MACE-MPA-0 (machine-learned potential) predicts that a nanosheet of TaSnS4 (+2.4% equibiaxial in-plane strain) has an energy relative to the unstrained structure of 10.80 meV/atom and a mean in-plane 2D stress (positive = tensile) of 1.769 N/m. PET-OMAD-S (machine-learned potential) gives Cu4AlGa3O8 [P-3m1] (+2.4% biaxial strain parallel to (0001), zero out-of-plane strain) an energy relative to the unstrained structure of 12.09 meV/atom and an average in-plane stress (tensile positive) of 7.160 GPa.